CHGNet 0.3.0 (machine-learned potential) predicts that ZrWMo4N6 (space group P3m1) (+1.5% uniaxial strain along [1-100]) has a cell volume per atom of 11 Å3/atom. r²SCAN predicts that HfSi4CGe4 (space group R3m) (at 5 GPa) has a volume change of -5.329 %. LDA predicts that the lithium copper arsenide Li₂CuAs (space group No. 225) (on the lattice of Li2NaAs) (remark: without LO-TO splitting) has a maximum zone-center phonon frequency (no LO-TO splitting) of 298 1/cm. PBEsol gives the lithium scandium yttrium sulfide Li₂ScYS₄ (space group No. 12) a direction-averaged hole mass mh (harmonic mean) of 0.779 mₑ.